CaAgCl4 (I4_1md) | r2SCAN+rVV10 | E_VBM − E_VBM(opposite spin) 0.36 eV | energy of the other spin channel's band edge above the conduction band minimum 4.08 eV
spinel calcium chromite | r2SCAN+U | E_VBM − E_VBM(opposite spin) 1.56 eV | energy of the other spin channel's band edge above the conduction band minimum 0.07 eV